Simulation summary

rhombohedral Sn₄AuFe₆ (R-3m) was studied in PBEsol, where its average volume per atom equals 16 Å³/atom.